DFT results

Q: What does LDA give for HfTiZr$_2$Nb$_2$N$_6$ (space group No. 38) (remark: doubtful: it includes the strain energy of another functional's geometry)?
A: The energy of mixing ΔE$_{mix}$ (reference states: HfZrNbN$_3$ and TiZrNbN$_3$, both in space group I4mm) is 2.723 meV atom⁻¹.